Calculated properties

Q: What does BEEF-vdW give for the (110) surface of CoNiZn2 (Fm-3m) (6.0 Å film) (remark: doubtful: it includes the strain energy of another functional's geometry)?
A: The surface energy is 1.6 J/m².

Task: estimate the DFT-PBEsol result for ThCr2Si2-type SrCo2Si2 (100) (d_slab = 5.8 Å).
Answer: surface energy 1.7 J/m²

Task: estimate the optPBE-vdW result for Rh2 Sn2 Sr1 (100) (#129) (d_slab = 4.5 Å) (remark: doubtful: it includes the strain energy of another functional's geometry).
Answer: surface energy 0.9 J/m²

Q: What does DFT-r2SCAN give for the (100) surface of WMo10 (C2/m) (9.5 Å film)?
A: The surface energy is 3.3 J/m².

Task: estimate the DFT-r2SCAN result for Fe (111) (#225) (d_slab = 11.8 Å) (remark: doubtful).
Answer: surface energy 2.4 J/m²
As measured, Fe (Im-3m) has a mean surface energy of 2 J/m².

Task: estimate the vdW-DF2 result for Al2 Cu1 Ni1 (110) (#225) (d_slab = 10.3 Å) (remark: doubtful: it includes the strain energy of another functional's geometry).
Answer: surface energy 0.7 J/m²

Q: What does DFT-HSE06 give for the (110) surface of Ti5Ru4Rh (P4/mmm) (4.3 Å film) (remark: doubtful: it includes the strain energy of another functional's geometry)?
A: The surface energy is 2.5 J/m².

Task: estimate the DFT-PBEsol result for Au4 Pd3 (010) (#71) (d_slab = 9.8 Å).
Answer: surface energy 1.6 J/m²

Q: What does PET-OMat-S (machine-learned potential) give for the (11-20) surface of CoPtNiSi3 (R3m) (3.7 Å film) (remark: doubtful: the cells may differ in a second way, such as a distortion that only some of them made, so their differences needn't come from the stated change)?
A: The surface energy is 1.4 J/m².

Q: What does DFT (LDA) give for L10 VPt (101) (d_slab = 6.6 Å) (remark: doubtful: it includes the strain energy of another functional's geometry)?
A: The surface energy is 2.8 J/m².

Task: estimate the PET-OMat-S (machine-learned potential) result for Pd2 Sn1 Ti2 (10-11) (#166) (d_slab = 11.1 Å).
Answer: surface energy 1.5 J/m²

Q: What does DFT (LDA) give for Al1 As5 B2 Ga2 (010) (#8) (d_slab = 3.7 Å) (remark: doubtful: it includes the strain energy of another functional's geometry)?
A: The surface energy is 0.7 J/m².

Task: estimate the DFT (LDA) result for Pd7 Pt3 (100) (#12) (d_slab = 20.6 Å) (remark: doubtful: it includes the strain energy of another functional's geometry).
Answer: surface energy 2.5 J/m²

Q: What does vdW-DF3-opt1 give for C1 Hf2 N2 Nb1 (110) (#107) (d_slab = 11.2 Å) (remark: doubtful: it includes the strain energy of another functional's geometry)?
A: The surface energy is 1.8 J/m².

Task: estimate the DFT (LDA) result for Al2 As1 B3 P4 (11-20) (#160) (d_slab = 3.5 Å) (remark: doubtful: it includes the strain energy of another functional's geometry).
Answer: surface energy 0.8 J/m²

Task: estimate the DFT-PBEsol result for the (101) surface of Ir2PdGa3 (P4/mmm) (11.2 Å film).
Answer: surface energy 1.9 J/m²

Task: estimate the vdW-DF3-opt2 result for the (11-20) surface of Sc4InSnC2 (P-6m2) (5.0 Å film) (remark: doubtful: it includes the strain energy of another functional's geometry).
Answer: surface energy 1.7 J/m²

Task: estimate the DFT-PBEsol result for Hf1 Mg3 Pd4 (110) (#123) (d_slab = 4.6 Å).
Answer: surface energy 1.3 J/m²

Task: estimate the DFT-r2SCAN result for B1 Ca3 Ir2 (100) (#15) (d_slab = 9.0 Å).
Answer: surface energy 1.1 J/m²

Task: estimate the DFT (LDA) result for B1 Te1 Zr2 (11-20) (#194) (d_slab = 9.0 Å) (remark: doubtful: it includes the strain energy of another functional's geometry).
Answer: surface energy 2.1 J/m²

Q: What does DFT-r2SCAN give for C3 O2 Zr6 (110) (#12) (d_slab = 4.7 Å)?
A: The surface energy is 2.5 J/m².

Q: What does DFT-HSE06 give for the (010) surface of SrRh2B2 (Fddd) (7.0 Å film) (remark: doubtful: it includes the strain energy of another functional's geometry)?
A: The surface energy is 1.6 J/m².

Task: estimate the HSE12s result for the (111) surface of Ra2Si (Fm-3m) (9.3 Å film) (remark: doubtful: it includes the strain energy of another functional's geometry).
Answer: surface energy 0.3 J/m²

Q: What does HSEsol give for the (11-20) surface of MgBe2P2 (P-3m1) (7.3 Å film) (remark: doubtful: it includes the strain energy of another functional's geometry)?
A: The surface energy is 1.0 J/m².

Q: What does DFT-r2SCAN give for Ge1 Mn1 Zr1 (001) (#139) (d_slab = 13.5 Å)?
A: The surface energy is 1.6 J/m².

Task: estimate the r2SCAN+SOC result for In2 Pd1 Sr2 (001) (#12) (d_slab = 11.0 Å) (remark: doubtful: it includes the strain energy of another functional's geometry).
Answer: surface energy 0.7 J/m²

Task: estimate the DFT-r2SCAN result for ordered In0.5Ga0.25Al0.25Te (100) (#5) (d_slab = 10.5 Å) (remark: doubtful: the cells may differ in a second way, such as a distortion that only some of them made, so their differences needn't come from the stated change).
Answer: surface energy 0.3 J/m²

Task: estimate the r2SCAN+SOC result for the (10-10) surface of Ti6PtGe2 (P-62m) (6.2 Å film) (remark: doubtful: it includes the strain energy of another functional's geometry).
Answer: surface energy 2.2 J/m²

Task: estimate the DFT-HSE06 result for C1 N1 Ta1 W1 (11-20) (#187) (d_slab = 7.3 Å) (remark: doubtful: it includes the strain energy of another functional's geometry).
Answer: surface energy 3.5 J/m²

Task: estimate the DFT-HSE06 result for the (110) surface of TaPdZn2 (P4/mmm) (8.1 Å film) (remark: doubtful: it includes the strain energy of another functional's geometry).
Answer: surface energy 1.8 J/m²

Q: What does r2SCAN+SOC give for Ag2 Pt3 (001) (#139) (d_slab = 10.1 Å) (remark: doubtful: it includes the strain energy of another functional's geometry)?
A: The surface energy is 1.1 J/m².

Task: estimate the DFT-PBEsol result for CdC4N2H4Cl2 (100) (#12) (d_slab = 17.3 Å).
Answer: surface energy 0.1 J/m²